[SevenNet-0 (machine-learned potential)] ZrW2MoN4 [P2/m]: Voigt–Reuss–Hill shear modulus = 116.9 GPa, Hill-averaged Young's modulus = 315.9 GPa, polycrystalline Poisson's ratio ν (Hill average) = 0.352, polycrystalline longitudinal sound velocity = 6.535 km/s, transverse acoustic velocity v_T in polycrystalline form = 3.126 km/s, θ_D from elastic constants = 476.4 K